DFT (PBE) predicts that PtNi3Ge4 (space group Pm) has an E_form of -0.35 eV atom⁻¹.
SevenNet-0 (machine-learned potential) predicts that Bi2Os2O7 pyrochlore has an E_form of -1.11 eV atom⁻¹.
PET-MAD-S 1.6 (machine-learned potential) gives Ta3SiGe4 (space group P-43m) an E_form of 0.87 eV atom⁻¹.
DFT (PBEsol) predicts that LaCu2Ge2 (space group I4/mmm, no. 139) has an E_form of -0.60 eV atom⁻¹.
r2SCAN meta-GGA predicts that Nb2W2As3P5 (space group Cm) has an E_form of -0.46 eV atom⁻¹.
DFT (PBEsol) gives AgCuPdSn (space group R3m, no. 160) an E_form of -0.16 eV atom⁻¹.
DFT (PBE) gives RbScRu2O6 (space group I-42m, no. 121) (remark: doubtful: it includes the strain energy of another functional's geometry) an E_form of -1.47 eV atom⁻¹.
r2SCAN meta-GGA predicts that CrRe2MoO12 (space group P4mm) (remark: doubtful: it includes the strain energy of another functional's geometry) has an E_form of -1.71 eV atom⁻¹.
In the lab, GeSb2Te4 (layered tetradymite-like, R-3m) shows a formation enthalpy of -0.1172 eV/atom (298 K, silver-saturated, extrapolated from 455-505 K, EMF of galvanic cells). DFT (PBE) gives GST124 (space group R3m, no. 160) (remark: doubtful: it includes the strain energy of another functional's geometry) an E_form of -0.10 eV atom⁻¹.
When Ge3N4 (phase not stated) is measured, the formation enthalpy is -63 kJ/mol. DFT (PBE) gives germanium nitride (space group I-43d, no. 220) (remark: doubtful: it includes the strain energy of another functional's geometry) an E_form of 0.01 eV atom⁻¹.
DFT (PBE) gives Cu2SnMoTe6 (space group R3, no. 146) an E_form of 0.01 eV atom⁻¹.
rev-vdW-DF2 predicts that WTiS2Se2 (space group P3m1, no. 156) has an E_form of -0.95 eV atom⁻¹.
DFT-LDA gives Ba3HfF10 (space group Pmmm, no. 47) (remark: doubtful: it includes the strain energy of another functional's geometry) an E_form of -3.98 eV atom⁻¹.
MACE-MPA-0 (machine-learned potential) gives Pb2RuSnO6 (space group Pmm2) an E_form of -1.27 eV atom⁻¹.
WC predicts that Fe2CoPdB2 (space group Cm, no. 8) (remark: doubtful: it includes the strain energy of another functional's geometry) has an E_form of -0.19 eV atom⁻¹.
r2SCAN meta-GGA predicts that SrAl2ZrO6 (space group R32, no. 155) (remark: doubtful: it includes the strain energy of another functional's geometry) has an E_form of -3.34 eV atom⁻¹.